## In6WO12 (space group #148), N_{O} center, Wyckoff position 18f (0.02, 0.18, 0.88)
hybrid DFT (HSE06) results
(+3/+2) triple donor level above the valence band: 1.46 eV
(+3/+2) triple donor level below the conduction band: 2.30 eV

## Pb0.933Sn0.067Se (space group #225), random substitutional alloy
r2SCAN+rVV10 results
ΔEf: -0.65 eV per atom

## GaAs, Va_{As}–B_{Ga} pair
hybrid DFT (HSE06) results
remark: B_Ga–v_As can rearrange into a lower defect; v_As can rearrange into a lower defect
E_bind for EF at the VBM (> 0 is attractive): 0.17 eV
E_bind for EF at midgap (> 0 is attractive): 0.08 eV
E_bind for neutral pair from neutral constituents (> 0 is attractive): 0.06 eV

## ordered Hf0.5Zr0.5O2 (space group #65), Hf_{i} center
r2SCAN with HSE06 band edges results
remark: further charges may be stable
unpaired-electron count n_unp at a net charge of +4: 0.00
unpaired-electron count n_unp at a net charge of +2: 0.00
unpaired-electron count n_unp at a net charge of 0: 0.00
unpaired-electron count n_unp at a net charge of -1: 1

## (110) antiperovskite Na3OCl surface, a half layer of Na termination above NaOCl, from the bulk band edges
hybrid DFT (HSE06) results
E_vac − E_VBM: 3.81 eV

## SbAs3Te6 (space group #11), Va_{Te} center, Wyckoff site 2e at 0.57, 0.25, 0.9, growth conditions giving the lowest defect formation energy
r2SCAN+rVV10 with HSE06 band edges results
remark: further charges may be stable
defect formation enthalpy with the Fermi energy at midgap: 1.28 eV

## (001) Y3Ag4Sn4 surface (space group #71), a half layer of Y termination above 2 Ag and, on the other side, a half layer of Y termination above YSn2
DFT (r2SCAN) results
average surface formation energy: 1.13 J/m^2
mean tensile surface stress averaged over in-plane directions: 0.6 N/m

## SnS2 (space group #166), Sn_{i} center
hybrid DFT (HSE06) results
(+4/+2) transition level above the valence band: 1.48 eV
(+4/+2) transition level below the conduction band: 0.78 eV